Bi<sub>2</sub>SnS<sub>4</sub> (R-3m) / DFT-r2SCAN / K<sub>0</sub> 26 GPa
Pt<sub>2</sub>InSe<sub>3</sub> (P-3m1) / DFT-HSE06 / computed energy gap 0.00 eV
Cd<sub>2</sub>ZnTe<sub>3</sub> (Cc) / r²SCAN+rVV10 / average volume per atom 32.3 A^3/atom
YTiSbO<sub>6</sub> (P312), (2-1-12)-oriented surface / r²SCAN+rVV10 / surface energy 1.34 J/m2
K<sub>4</sub>ZrO<sub>4</sub> (P-1) / r²SCAN+rVV10 / density 2.87 g/cm3 / energy above the convex hull of competing phases -44 meV/atom / cohesive energy 4.62 eV/atom
ScCl<sub>3</sub> (P-31m) / DFT-r2SCAN / E<sub>form</sub> -2.44 eV/atom; vs experiment: ScCl3 (R-3): formation enthalpy = -925 kJ/mol (298 K)
InSi6Te8 (R-3) / r²SCAN+rVV10 / average volume per atom 29.9 A^3/atom
Ga<sub>3</sub>AlP<sub>4</sub> (P-43m), (310)-oriented surface / r²SCAN+rVV10 / surface energy 1.31 J/m2
Sc<sub>3</sub>Sb<sub>2</sub>Se (C2/m) / DFT-r2SCAN / E<sub>form</sub> -1.35 eV/atom
YCu<sub>4</sub>Al<sub>2</sub> (I4/mmm) / DFT-r2SCAN / average formation energy E<sub>f</sub> for a vacancy set 1.11 eV
Sc<sub>6</sub>WO<sub>12</sub> (R-3), (0001)-oriented surface / r²SCAN+rVV10 / electron affinity (semilocal DFT) 3.44 eV / semilocal IP 7.06 eV
Ti(CO<sub>3</sub>)<sub>2</sub> (R-3) / r²SCAN+rVV10 / E<sub>form</sub> -2.00 eV/atom
Cu<sub>2</sub>GaBSe<sub>4</sub> (I-4) / HSE06+D3 / average volume per atom 18.7 A^3/atom
As<sub>2</sub>SeS<sub>2</sub> (P2<sub>1</sub>/c) / DFT-HSE06 / computed energy gap 1.83 eV; vs experiment: As2SeS2 (amorphous): optical gap = 2.1 eV
Pt<sub>9</sub>Ag<sub>17</sub>Sn (R3m), (11-20)-oriented surface / DFT-r2SCAN / workfunction 4.48 eV
HSiAsO3 (Pnma) / r²SCAN+D4 / K<sub>0</sub> 22 GPa
Zn<sub>5</sub>TeSe<sub>4</sub> (I-4m2) / r²SCAN+rVV10 / density 5.44 g/cm3 / energy above the convex hull of competing phases 14 meV/atom / cohesive energy 2.93 eV/atom
Ni5Pt2 (C2/m), (31-1) surface / RPA, on RPBE's structures / RPA adsorption energy of H -0.38 eV
Bi<sub>3</sub>In<sub>3</sub>S<sub>8</sub> (R-3m), (0001)-oriented surface / r²SCAN+rVV10 / workfunction 4.85 eV
PtSi<sub>15</sub>B<sub>8</sub>P<sub>8</sub> (C2), (100)-oriented surface / DFT-r2SCAN / surface energy 1.45 J/m2
chalcopyrite MgSiP2 (I-42d), gap: HSE06, wavelength: 589, thickness: 500 / r²SCAN with independent particles and HSE06's gap, where absorption reaches 1 per μm (remark: 0.84 eV above the gap) / absorption onset (α = 1 μm⁻¹) 2.84 eV
PrAuAl<sub>2</sub> (R-3m) / DFT-r2SCAN / average volume per atom 20.5 A^3/atom
ZnSnAsP (I2<sub>1</sub>2<sub>1</sub>2<sub>1</sub>), Se interstitial defect (Se<sub>i</sub>) / the study of a defect (r²SCAN, against HSE06's band edges) / defect formation energy E<sub>f</sub> (E<sub>F</sub> at midgap, most favorable chemical potentials) 2.59 eV / interstitial formation energy at mid-gap (elemental reference) 1.73 eV
ScFeSi (Pnma), (201)-oriented surface / DFT-r2SCAN / surface energy 2.04 J/m2
La<sub>3</sub>IrPt (R3) / DFT-r2SCAN / total magnetic moment per atom 0.05 μ_B/atom
LaAg (Pnma) / DFT-r2SCAN / density 7.16 g/cm3 / energy above the convex hull of competing phases -29 meV/atom / cohesive energy 3.67 eV/atom / D(E<sub>F</sub>) 0.60 per eV per atom
Cu<sub>4</sub>ZrS<sub>4</sub> (I-42m) / DFT-HSE06 / energy cost of the most favourable interchange of two atoms of different species 1.75 eV
SrNb<sub>8</sub>O<sub>14</sub> (Pbam) / DFT-PBEsol / total magnetic moment per atom 0.00 μ_B/atom
Ag<sub>2</sub>HgSiSe<sub>4</sub> (I-42m), (102)-oriented surface, atoms: as cut / r²SCAN+rVV10 / semilocal IP 5.45 eV / electron affinity (semilocal DFT) 5.05 eV
SrZnO2 (Pnma), (011) surface / DFT-r2SCAN / surface energy 1.21 J/m2
CeB<sub>4</sub> (P4/mbm), (221)-oriented surface / DFT-PBEsol / workfunction 3.65 eV
Ba2VS4 (Pnma) / r²SCAN+rVV10 / density 4.08 g/cm3 / energy above the convex hull of competing phases 13 meV/atom / cohesive energy 5.01 eV/atom / D(E<sub>F</sub>) 0.26 per eV per atom